cubic Zn2Zr3O(001) in P4132, #213, 5.4 Å thick film | LDA | computed electronic band gap: 0.00 eV